Task: estimate the r2SCAN on r2SCAN+rVV10 geometries result for the adsorbed product of the step O-SiH2(NEt2)* + H → O-SiH(NEt2)* + H2 (earlier: SiH2(NEt2)2 binds at O-H and loses NEt2 as HNEt2) on α-cristobalite SiO2(101) with 4.9 Q³ silanols/nm² (coverage = 0.61/nm2) (remark: the product may have lower forms).
Answer: adsorption-induced vacuum level shift ΔE_vac (relative to the surface without adsorbate) -0.49 eV

Q: What does r²SCAN give for an O atom (bonded to 3 Ga; 2.32 Å from the defect) at interstitial H (charge -1; as a hydroxyl; nearest metals In at 2.6 Å, Ga at 2.6 Å, In at 2.6 Å, Ga at 2.9 Å and Ga at 3.3 Å) in amorphous InGaZnO_x (In/Ga/Zn molar ratio 1/2/1) (remark: not checked against measurements; a learned potential made the glass; metals trap two of the electrons, and in HSE06 such forms are almost never as stable as charge +1; includes a lasting rearrangement of the glass; without the cell's charged background, about 0.2 eV higher per unit of positive charge; with the core hole its sign may differ)?
A: The initial-state O 1s core-level binding energy shift relative to the O average in the defect-free film is 0.26 eV and the defect-induced initial-state shift in the O 1s binding energy of the same atom is 0.48 eV.

Task: estimate the rev-vdW-DF2 result for acetic acid adsorbed on bare Ni(111) (coverage 1.20 per nm², intact) (remark: the same calculation in r2SCAN+rVV10 missed its lab check).
Answer: adsorption energy, negative when adsorption is favourable -0.75 eV

Q: What does r2SCAN+rVV10 with HSE06 band edges give for Bi on S's site in 2H-MoS2 in P63/mmc (remark: this method missed its lab check)?
A: The most positive thermodynamically stable charge state is 0.00 e and the lowest stable net charge is -1 e.

Task: estimate the rev-vdW-DF2 result for CF3CHO(a) → CF3CO(a) + H(a) on the Rh(211) facet.
Answer: TS C···H distance (bond cleavage) 1.56 Å, imaginary frequency of the transition state (magnitude, rigid slab) 662 cm^-1, net QTAIM charge on the adsorbate in the transition state -0.39 e and ZPE(TS) − ZPE(reactant state) -0.12 eV

Q: What does HSE06-D3(BJ)//r2SCAN+rVV10 give for the reaction H2O(g) → OH* + H* (dissociative adsorption; OH goes to the Si atom and H to the C atom) at an atom of a step's edge and the lower terrace's nearest (bare C and bare Si) on H-covered 4H-SiC(0001) with bilayer steps, apart from the reacting sites (cell cross-section 2.62 nm² parallel to the surface) (remark: not checked against measurements)?
A: The reaction energy relative to the separated reactants is -4.77 eV.

Q: What does ωB97M(2)//PBE0-D3(BJ) give for the gas-phase reaction InMe2(OtBu) → InMe2(OH) + Me2C=CH2 (remark: not checked against measurements)?
A: The reaction enthalpy ΔH_r at T = 298 K is 61.9 kJ/mol.

Q: What does r2SCAN+rVV10 give for the reaction Hf(CH3COO)* + F* + CH3COOH(g) → Hf(CH3COO)2* + HF(g) at a top Hf atom (originally bonded to already come out onto the surface, 6.3 Å from its site, and has 6 F) on F-covered monoclinic HfO2(-111), 18.3 F atoms/nm² (rebuilt surface structure, A_cell = 1.31 nm²) (remark: not checked against measurements; a state may be metastable; crowded by its periodic images; the surface has many rebuilt forms, and lower ones may exist; the surface is metastable, as it has a lower form)?
A: The reaction energy of the ligand's uptake is -0.53 eV.

Q: What does r2SCAN+rVV10//rev-vdW-DF2 give for the splitting of surface-bound Si3H8 into adsorbed SiH3SiHSiH3 and one hydrogen adatom on the silicon-terminated (111) face of C54-structure TiSi2 precovered with 8.8 extra silicon atoms per square nanometer (1.36 nm² of surface per periodic cell) (remark: the same calculation in rev-vdW-DF2 missed its lab check on clean surfaces' barriers; the clean surface was searched harder than the layer; it binds differently on the clean surface; the clean surface's value is doubtful)?
A: The E_TS(covered) − E_TS(clean), both relative to the gas phase is 1.10 eV.

Q: What does HSE give for interstitial O2 in amorphous In-Ga-O (In:Ga = 1:2) (at the edge of a void, where it stays an S = 1 O2 molecule at net charge 0, neither O attached to a metal atom) (remark: a learned potential made the glass; not checked against measurements, and a related check on crystals missed; one site in one model)?
A: The effective two-electron correlation energy (U_eff) is 0.85 eV.

Task: estimate the r²SCAN result for off-center N_Pt in AlPt in P213 (remark: a host atom left its site as it relaxed).
Answer: relaxation volume in a 216-site supercell -0.1 Å³, distance from the point-defect atom to the closest aluminum atom 1.88 Å, distance of the N defect atom from the centre of its site 1.04 Å and Bader net charge of the nitrogen atom forming the defect -2.33 e

Q: What does ωB97X-D3(BJ) give for gaseous AuI⁺ (doublet, cation of: gold monoiodide)?
A: The stockholder (Hirshfeld) charge on Au is 0.55 e, the stockholder (Hirshfeld) charge on I is 0.46 e, the Hirshfeld atomic spin population of gold is 0.09 and the Hirshfeld atomic spin population of iodine is 0.91.